According to rev-vdW-DF2, S_Mo in free-standing monolayer 2H-MoS2 (remark: not checked against measurements) has a formation energy when neutral (from α-S and bcc Mo) of 6.11 eV, a zero-charge formation energy in Mo-rich growth conditions of 7.45 eV and a zero-charge formation energy in S-rich growth conditions of 3.43 eV.
At the r²SCAN+rVV10 level, I_Se in free-standing monolayer 2H-WSe2 (remark: not checked against measurements) shows a neutral formation energy referenced to solid I and solid Se of 2.49 eV.
According to r²SCAN+rVV10, Ge on W's site in free-standing monolayer 2H-WS2 (remark: not checked against measurements) has a formation energy when neutral (from diamond-structure Ge and bcc W) of 5.38 eV.
According to HSE06, vanadium on Mo's site beside a vacancy of Se in free-standing monolayer 2H-MoSe2 (remark: a hybrid suits the metal reservoir poorly; a lower bound, as the guest's own compounds aren't counted; not checked against measurements) has a ΔEf, neutral charge state, Mo-rich, V supplied by bcc V of 1.55 eV and a ΔEf, neutral charge state, Se-rich, V supplied by bcc V of 0.40 eV.